cubic Li3Bi (Fm-3m) by SevenNet-0 (machine-learned potential) => bulk modulus B0 29 GPa
Mn2ZnSe4 (Fd-3m), -1.2% biaxial strain in the (001) plane by MACE-MPA-0 (machine-learned potential) => average volume per atom 21.6 A^3/atom
SnGeSi10 (Cm), -1% biaxial strain in the (100) plane by GLLB-SC => calculated min. direct gap 1.202 eV
cesium chloride (CsCl) (F-43m) by GGA-PBEsol => energy relative to the rock-salt phase 100.2 meV per atom
Ga2InScO6 (R3) by SevenNet-l3i5 (machine-learned potential) => lowest optical phonon frequency at Γ (imaginary shown as negative) 133.0 1/cm
MgCdCo4O8 (F-43m), +1.5% biaxial strain in the (110) plane, other dimensions held by GGA-PBE => strain energy 5.535 meV per atom, half-trace of the in-plane stress tensor (compression negative) 5.968 GPa
MnCdCl4, nanosheet, +3.6% biaxial strain in its plane by PW91 => VBM depth below vacuum 6.88 eV
NbW2TiSi4 (Pmm2), +1% uniaxial strain along [010] by PET-OMat-S (machine-learned potential) => average volume per atom 15.2 A^3/atom
HZO (HfZrO4) (Pmmn), -0.5% uniaxial strain along [100] by AM05 (remark: doubtful) => hole eff. mass (directional harmonic avg.) 1.125 m0
lead(II) bromide (PbBr2), nanosheet by r²SCAN => ⟨dNN⟩ 3.055 angstrom, out-of-plane distance between the outermost atoms 3.332 angstrom, lattice parameter a 4.435 angstrom, ⟨dNN⟩ (Br site, 3-fold coordination) 3.055 angstrom
rock-salt titanium nitride (Fm-3m), -0.5% uniaxial strain along [110] by GGA-PBEsol => lowest optical phonon frequency at Γ (imaginary shown as negative) 533.9 1/cm
Al12NbTa2Ti (Pmmm), +6.75% shear strain between [010] and [001] by GGA-PBE => calculated bandgap 0.00 eV
α-bismuth, +1.5% shear strain between [0001] and [11-20] by GGA-PBE => strain energy 0.194 meV per atom, shear stress 0.125 GPa
FeZr6Te2 (P-62m), -1.5% biaxial strain in the (0001) plane by PET-OMat-S (machine-learned potential) => strain energy 3.258 meV per atom, half-trace of the in-plane stress tensor (compression negative) -1.712 GPa
NiCdTi2O6 (R3) by r2SCANh => magnetization M 0.20 Bohr magnetons per atom
BiSbSeTe2, nanosheet, +3% biaxial strain in its plane by PBE0@PBE (remark: doubtful) => VBM depth below vacuum 5.99 eV